We ran RPBE+D4 on manganese diffusing through bulk copper (remark: the same calculation in r2SCAN missed its lab check) and found that its energy of substitutional Mn relative to the lowest-energy Mn configuration there is 0.00 eV and its energy of the Mn–vacancy pair on the Cu lattice sites above the Mn ground-state configuration there is 1.69 eV.